First-principles data

Formula	Symmetry	Theory	Result
TlSnGe2Br8	P-1	r2SCAN+rVV10	E_f -0.63 eV/atom
ScIBr	P21/m, #11	r2SCAN+rVV10	valence band DOS mass 5.5 m_e; valence band effective density of states Nv at 300 K 3.3e+20 cm⁻³; ΔE to next VB (same spin) 0.00 eV